formula; symmetry; system; functional; surface energy [J/m²]
(001)-oriented Zr2N surface; P4_2/mnm; 6.6 Å slab; GGA-PBEsol; 2.44
(010)-oriented Ba3Al2Si2 surface; Immm; 5.1 Å slab; PET-OMAD-S (machine-learned potential); 0.49
(001)-oriented Ru2Pt surface; Immm; 4.1 Å slab; GGA-PBEsol; 3.39
BAl2P2As; Imm2; (100) surface, 5.5 Å film; GGA-PBEsol; 1.04